Computed values

Formula  Space group  Theory  Remark  ΔE_mix vs. Fm3̄m Ag and Fm3̄m Pt [meV per atom]
AgPt  P4/mmm  EAM (force field)  doubtful: the cell and its end members may not have kept one structure  241.3